Computed values

| compound | case | theory | remark | ΔH_subl at T = 298 K [kJ mol⁻¹] |
|---|---|---|---|---|
| solid Ir(C5Me5)(cod) | hypothetical molecular crystal, P21/c, primitive cell containing 4 f.u., structure prototype: the Co analog | r2SCAN-D4//rev-vdW-DF2 | the same calculation in rev-vdW-DF2 missed its lab check on differences between like compounds | 97.5 |